With DFT-LDA, we obtain for anatase-type TiO<sub>2</sub> containing 1 oxygen vacancy and 1 Ti-site Sr for every 12 formula units (minimum-energy configuration among those examined, symmetry P1, at zero applied stress, ideal anatase axes ordered a ≤ b) (remark: the same calculation in r2SCAN+rVV10 missed its lab check; the anatase cell is partly reconstructed) a soft-mode frequency ω<sub>s</sub> in the c direction of 285 1/cm and an a-axis soft-mode contribution normalized to the a-axis ionic dielectric constant of 0.12.